1. adsorbed HCl on Al3Sc(111) (mixed Al/Sc termination, Cl precoverage 8.6 nm⁻²), slab area 1.16 × 10⁻¹⁴ cm² per cell: rev-vdW-DF2 (remark: this method missed its lab check on clean surfaces) adsorption energy (negative values indicate binding) -0.19 eV
2. oxygen vacancy near the SiO2/Si(111) interface, distance to interface 2 = 1.0 Å, in a-SiO2, Si coordination number 2: HSE (remark: one site in one model; one charge is only metastable; not converged with the cell's size; this method missed its lab check; includes rebonding) offset ΔQ of the potential energy minima in the configuration coordinate diagram, +2/0 15.4 amu^½ Å
3. glassy InGaZnO4, O atom (bonded to 4 In; 3.83 Å from the defect) at interstitial H (charge -1; as a hydroxyl; nearest metals Ga at 2.6 Å, Zn at 2.6 Å, Zn at 2.7 Å, In at 3.0 Å and Ga at 3.2 Å): r²SCAN (remark: such values missed their lab check; a learned potential made the glass; it may ionize in a larger cell; metals trap two of the electrons, and in HSE06 such forms are almost never as stable as charge +1; includes a lasting rearrangement of the glass) oxygen-17 quadrupolar coupling C_Q -1.75 MHz, EFG asymmetry parameter η 0.65
4. bare W(110) slab, reaction Mo(PhEt)2 → C16H19Mo* + H* (by C-H scission; Mo(PhEt)2 = bis(ethylbenzene)molybdenum) at a full inhibitor layer of bis(dimethylamino)dimethylsilane (bound by SiMe2(NMe2)2 → SiC4H12N* + C2H6N*; 1.3 per nm²), 1.48 nm² of surface per supercell: rev-vdW-DF2//r2SCAN+rVV10 (remark: not checked against measurements; the inhibitors move aside, over an unknown barrier) transition-state energy relative to the adsorbed state 1.40 eV
5. amorphous phase of In-Ga-Zn-O with 2:2:1 cation stoichiometry, Ga atom (bonded to 4 O at 1.79 to 1.92 Å), non-defective cell, melt-quench realization 2: r²SCAN (remark: such values missed their lab check; a learned potential made the glass) nuclear quadrupole coupling constant C_Q of ⁷¹Ga -22.3 MHz, EFG asymmetry parameter η 0.67
6. gas-phase dissociation Ga(acac)3⁻ → Ga(acac)2⁻ (rearranged) + acac, acac: acetylacetonato: ωB97M-V//ωB97X-D3(BJ) (remark: not checked against measurements) ΔE of dissociation at 0 K 2.40 eV
7. Pca2₁ HfO2 with 3.12% V on cation sites and 1.56% N on anion sites, σ = 0, Hf31VO63N SQS (one configuration), monodomain, direction 1 = longest axis, direction 3 = +P defined from the fluorite structure: LDA (remark: not checked against measurements) d33 piezoelectric coefficient -2.7 pm/V, d31 piezoelectric coefficient -2.9 pm/V, d32 piezoelectric coefficient -2.0 pm/V, d15 piezoelectric coefficient -3.3 pm/V, d24 piezoelectric coefficient 7.4 pm/V, effective piezoelectric coefficient d33,f of a clamped film along c -4.30 pm/V
8. gaseous Mo(CO)5(PH3), name: pentacarbonyl(phosphine)molybdenum: ωB97M-V//ωB97X-D3(BJ) (remark: the ion is at best metastable) RMS orbital radius of the additional electron in the relaxed negative ion 3.1 angstrom
9. fluorine-terminated bixbyite-type Y2O3(111) with a F surface density of 3.1 nm⁻², reaction Y(CH3)2* + F* + Al(CH3)3(g) → Y(CH3)3* + AlF(CH3)2(g) at a top Y atom (originally bonded to 3 O and 3 F), periodic surface cell, 1.94 nm² in area: r2SCAN+rVV10 (remark: not checked against measurements; a state may be metastable) energy of reaction for ligand uptake 0.97 eV
10. monolayer MoS2 with 8.6 × 10¹⁴ cm⁻² of adsorbed hydrogen, reaction H(g) → H(surface), periodic surface cell, 1.40 nm² in area: rev-vdW-DF2//r2SCAN+rVV10 (remark: not checked against measurements; a rebuilt layer, which a real surface needn't reach) cumulative average reaction energy up to this coverage, starting from zero -1.54 eV
11. H2O/Cu(111) adsorption system: r2SCAN+rVV10//rev-vdW-DF2 (remark: the same calculation in rev-vdW-DF2 missed its lab check on binding energies) harmonic Gibbs free energy of adsorption at 10 Pa and 200 °C 0.56 eV, harmonic Gibbs free energy of adsorption at 10 Pa and 300 °C 0.75 eV, harmonic Gibbs free energy of adsorption at 10 Pa and 400 °C 0.94 eV
12. surface reaction BH3(ads) + Cl(ads) → BH2(ads) + HCl(ads) on Mo(321): rev-vdW-DF2 (remark: not checked against measurements) ΔE of reaction with adsorbates at infinite separation 2.14 eV
13. O-vacancy defect in an a-In-Zn-O film composition of In:Zn = 5:1 (atomic), site average, EF at the conduction-band edge, referenced to ½O2: r²SCAN (remark: a learned potential made the glass; not checked against measurements) E_f (q = +2) 1.96 eV
14. the gas-phase reaction Be(OMe)2 → Be(OMe) + OMe: a collision-limit estimate on ωB97M-V//PBE0-D3(BJ) (remark: not checked against measurements) upper-limit estimate of log10(k∞ / s⁻¹) at T = 200 °C -39.5, upper-limit estimate of log10(k∞ / s⁻¹) at T = 300 °C -29.6, upper-limit estimate of log10(k∞ / s⁻¹) at T = 400 °C -22.6
15. F-covered monoclinic ZrO2(-111), 18.0 F atoms/nm², reaction Zr(hfac)* + 3 F* → Zr vacancy + ZrF3(hfac)(g) at a top Zr atom (originally bonded to already come out onto the surface, 6.4 Å from its site, and has 6 F), rebuilt surface, 1.33 nm² simulation cell: ωB97M-V//r2SCAN+rVV10 (remark: not checked against measurements; the surface has many rebuilt forms, and lower ones may exist; the surface is metastable, as it has a lower form) etch product desorption energy 3.09 eV
16. O vacancy near the interface of monoclinic HfO2(001) on amorphous SiO2, 5.9 Å into the monoclinic HfO2 from interface 1, total charge +2, reaction: H in the O vacancy + H on a nearby anion → the vacancy + H2: r²SCAN (remark: one path at one site in one model; not checked against measurements) back-reaction barrier, Eb,rev 0.09 eV
17. a-Si2N2O (NH2: 1.7 nm⁻², OH: 3.4 nm⁻², NH: 3.4 nm⁻²), reaction N-H* + Si2H6 → N-SiH3* + SiH4, 1.18 nm² supercell, gas pressure 10 Pa: transition-state theory on ωB97M-V//r2SCAN+rVV10 (remark: r2SCAN+rVV10 missed its lab check on sticking probabilities; its edge-sharing tetrahedra may be unusually reactive; one patch of a glass that a learned potential made; the slab has a lower form; with estimated vibrations) log10 k_fwd (k_fwd in s⁻¹, adsorbed reactant) at 250 °C -4.8
18. V_O in amorphous In-Ga-Zn-O (In:Ga:Zn = 1:3:6 at. ratio), site average, EF at the conduction-band edge, referenced to ½O2: HISS (remark: a learned potential made the glass; not checked against measurements; some of its traps are shallow in r2SCAN, and may ionise in a larger cell) E_f (q = 0) 4.09 eV
19. overlayer of SiF on Si-terminated CoSi2(111), slab area 1.12 × 10⁻¹⁴ cm² per cell: optB88-vdW//rev-vdW-DF2 (remark: not checked against measurements; at best metastable in rev-vdW-DF2; lies above a mixture of thinner and denser layers in rev-vdW-DF2) adsorbate formation energy, averaged over all adsorbates at 12.6/nm², with respect to HF(g), SiH4(g) and H2(g) -1.16 eV
20. alpha-Al2O3 (R-3c), Ga on Al's site, net spin 1 μB at charge +1 and 0 μB at charge 0: DD-r2SCAN (remark: such values missed their lab check) effective phonon energy ħΩ in charge state +1, along the +1/0 configuration coordinate 49 meV, reorganisation energy λ for q = 0, starting at the q = +1 equilibrium geometry 1.79 eV, S (q = 0, from the q = +1 geometry) 29, effective phonon energy ħΩ in charge state 0, along the +1/0 configuration coordinate 56 meV, luminescence band width at 0 K for capture of an electron by the defect with charge +1 0.80 eV
21. F on O's site in amorphous In-Ga-Zn oxide (In:Ga:Zn = 2:1:3), at an O site originally bonded to In at 2.10 Å, In at 2.10 Å, Zn at 2.17 Å, In at 2.26 Å, Fermi level at the conduction band minimum, against ½F2 and ½O2: r²SCAN (remark: a learned potential made the glass; not checked against measurements; one site in one model; in a larger cell the conduction band may take its electrons) E_f (q = -1) 1.27 eV
22. dissociation of CH3CCH* into CH2CCH* and H* on N-terminated ε-TaN(10-11): harmonic transition-state theory on rev-vdW-DF2 (remark: this method missed its lab check on barriers) log10 of the rate constant of the forward reaction in s⁻¹ at 200 °C 9.1, log10 of the rate constant of the forward reaction in s⁻¹ at 300 °C 9.8, log10 of the rate constant of the forward reaction in s⁻¹ at 400 °C 10.3, log10 of the reverse reaction rate per site in s⁻¹ at unit coverages and 300 °C 2.3, log₁₀ of the surface reaction probability per collision from the gas phase at 300 °C 0.0
23. Si–O bond-breaking reaction of the SiO2 model cluster SiF3-OSi(OH)3 with HF and AcOH in water, associative mechanism, 3 additional explicit waters, preformed etchant complex at 1 mol/L: ωB97M-V/SMD//B3LYP-D4 (remark: this method missed its lab check) IM3 adduct electronic energy (vs. free reactants) -81.0 kJ mol⁻¹, TS4 electronic energy relative to infinitely separated reactants (Si-O bond scission) -60.6 kJ mol⁻¹, electronic energy of the post-reaction complex with respect to the separated reactants -76.6 kJ mol⁻¹
24. clean MgO(100) slab, F atom (bonded to 2 Mg of the surface) of reacted F2 (split into 2 × F (on Mg)), coverage 0.71 × 10¹⁴ cm⁻²: PBEsol ΔSCF on r2SCAN+rVV10 geometries (remark: not checked against measurements; other products may be lower) F 1s CLS vs. F-bonded F in gas-phase F2 -8.86 eV
25. silicon dangling bond with two Si neighbors and one O neighbor, near the interface between Si(001) and Al2O3, 0.6 Å into the Si from interface 2, the lower (001) face of Si against Al2O3, total charge +1, reaction: Si-H + H in a bond of the channel → bare Si + H2: r²SCAN (remark: one path at one site in one model; only H's modes are counted; the same calculation in HSE06 missed its lab check) zero-point energy correction to the forward activation energy, with hydrogen -0.082 eV, ZPE correction to the forward barrier (D) -0.058 eV, zero-point contribution to the barrier of the back reaction with hydrogen -0.010 eV, zero-point correction to the reverse barrier with deuterium -0.007 eV, ΔE_ZPE (reaction, H) -0.071 eV, ΔE_ZPE (reaction, D) -0.050 eV
26. aqueous-phase ligand exchange equilibrium [Ir(H2O)6]³⁺ + NH3 ⇄ [Ir(NH3)(H2O)5]³⁺ + H2O: ωB97M-V/SMD//B3LYP-D4 with no outer waters (remark: this method missed its lab check; the method's mean absolute error on like measurements is 8.1 log units) log10 K_assoc at T = 25 °C 15.1, ΔrG° at 25 °C -86.3 kJ mol⁻¹
27. [Al(H2O)6]³⁺(aq) + C2H3O3⁻(aq) ⇌ [Al(C2H3O3)(H2O)4]²⁺(aq) + 2 H2O, ligand, in any protonation state: glycolate: PBE0-D3(BJ)/SMD//B3LYP-D4 with no outer waters (remark: the same calculation in ωB97M-V/SMD missed its lab check; the method's mean absolute error on like measurements is 8.8 log units) log10 K_assoc at T = 25 °C 11.6
28. a free-standing (110) film of 8 cation layers cut from tetragonal (P42/nmc) Hf0.5Zr0.5O2, indexed on a 3.6 × 3.6 × 5.2 Å cell, Hf and Zr in alternate planes, with 2 × (O replaced by 2 F) on each face per 26 Å² cell: r2SCAN+rVV10 (remark: not checked against measurements; it may have no barrier to the lower form; only metastable) layer-averaged cation Bader charge (cation layer 7, numbered from the side with the higher vacuum level) 2.68 e, layer-averaged cation Bader charge (cation layer 8, numbered from the side with the higher vacuum level) 2.77 e
29. amorphous In-Ga mixed oxide with a molar In-to-Ga ratio of 1:1, O atom (neighbours In at 2.16 Å (which has 6 O), In at 2.16 Å (6 O), In at 2.22 Å (5 O), In at 2.32 Å (4 O); 3.7 Å from the defect) at an O vacancy (charge 0; the missing O was bonded to 4 In; nearest metals In at 1.7 Å, In at 2.1 Å, In at 2.5 Å, In at 2.6 Å and Ga at 3.8 Å), broadening width 1 eV, energies corrected to reproduce the experimental peak in ZnO: LAK with a full core hole on r2SCAN geometries (remark: not checked against measurements; a learned potential made the glass; includes a lasting rearrangement of the glass) σ_peak (O K-edge absorption, 1st of 3 peaks) 1.07 Mb, O K-edge XAS peak cross-section (peak 2 of 3) 0.84 Mb, O K-edge absorption cross section at the 3rd of 3 peaks 0.49 Mb
30. cubic nickel monoaluminide (Pm-3m, no. 221), randomly located oxygen interstitial defects (O_i), 6.1 defects per 100 lattice sites: GGA-PBEsol (remark: not fully relaxed) D_calc 5.87 g/cc, (V − V_perfect)/V_perfect at equal number of lattice sites (uncertainty ≥ 0.5 pp) 6.0 %
31. N2O on the 2×1 Si(100) surface, each dimer half NH2- and half H-terminated, with the NH2 ends all on one side of the row, not dissociated, surface concentration 0.85E14 cm-2: ωB97M-V//r2SCAN+rVV10 (remark: not checked against measurements; at best metastable, as a reacted form is lower in r2SCAN+rVV10) E_ads (negative for stable adsorption) -0.23 eV
32. amorphous SiBCN (hydrogen content 8 at.%, cell composition Si28B24N54C8H10), reaction B-N + H2O → B-OH + H-N of one molecule with one B-N bond, at one 1.51 Å bond picked as typical, with the attacked B bonded to 2 N and 1 C, and the leaving N to 1 B and 2 Si at angles of 124° and 140° to the bond, at the transition state: r2SCAN+rVV10 (remark: the glass is a bond-switching model) magnitude of the imaginary frequency with all other glass atoms fixed 1195 cm⁻¹, leaving-group distance d(B–N_lg) at the attacked B 1.88 angstrom, distance of the molecule's oxygen atom from the attacked boron atom 1.54 angstrom, separation of the migrating hydrogen from the molecule-derived oxygen 1.18 angstrom, internuclear distance r from the migrating H to the leaving-group N 1.33 angstrom